With r2SCAN+rVV10, we obtain for hexagonal F6 Lu1 Tl1 (P-6m2, no. 187) a computed electronic band gap of 2.40 eV. With r2SCAN+U, we obtain for LiUO3 (R3c) a volume of 12.8 Å³ per atom. Calculations on tetragonal Ge3 La1 Ru4 V1 (I4mm, no. 107) with DFT-r2SCAN yield a magnetic moment per atom of 0.00 μ_B/atom. With DFT-r2SCAN, we obtain for rhombohedral N2 Si1 V1 (R-3m, no. 166) (treated as non-magnetic) a D_calc of 5.46 g/cc, a crystal binding energy relative to isolated atoms of 5.51 eV atom⁻¹ and an electronic density of states at the Fermi level N(EF) of 0.39 per eV per atom. With r2SCAN+rVV10, we obtain for hexagonal Rb1 Te3 W3 (P63/m, no. 176) (treated as non-magnetic) a G of 21.9 GPa and a Young modulus of 54.5 GPa. Calculations on GdMgSn (I4/mmm) with DFT-r2SCAN yield a bulk elastic modulus of 60 GPa. Calculations on tetragonal As4 Sc1 Zr3 (P4/mmm, no. 123) with DFT-r2SCAN yield a bulk elastic modulus of 117 GPa. With DFT-PBE, we obtain for kesterite Cu2ZnSiTe4 a volume of 27.4 Å³ per atom. Calculations on monoclinic boron orthophosphate (BPO4) (Cc, no. 9) with DFT-PBE yield a magnetic moment per atom of 0.00 μ_B/atom. Calculations on tetragonal Co2 Cs1 S4 (I4/m, no. 87) with DFT-r2SCAN yield an enthalpy of formation of -0.56 eV atom⁻¹. Calculations on trigonal Ba6 Cu3 Y1 (P-3m1, no. 164) with DFT-r2SCAN yield a largest site-resolved magnetic moment of 0.07 Bohr magnetons, a magnetisation μ0M of 0.01 T, a magnitude of the spin polarization at the Fermi level of 35 % and a FM stabilisation energy against the most favourable competing order of 71 meV per magnetic atom. With DFT-PBEsol, we obtain for monoclinic Br1 Eu1 Mo1 O4 (C2/m, no. 12) a computed Eg (Hubbard-I, 4f bands excluded) of 1.2 eV. With DFT-r2SCAN, we obtain for tetragonal In3 Ni8 Ti8 (P4/m, no. 83) a volume of 15.2 Å³ per atom. Calculations on Tl2Hg3S4 (C2/c) with HSE06+D3 yield a magnetic moment per atom of 0.00 μ_B/atom. Calculations on orthorhombic Na1 P2 S6 V1 (Fdd2, no. 43) with DFT-r2SCAN yield a largest site-resolved magnetic moment of 1.73 Bohr magnetons, a magnetisation μ0M of 0.10 T and a FM stabilisation energy against the most favourable competing order of 2 meV per magnetic atom. Calculations on cubic Al1 Co1 V1 Zr1 (F-43m, no. 216) with DFT-PBE yield a D_calc of 6.20 g/cc and a crystal binding energy relative to isolated atoms of 5.27 eV atom⁻¹.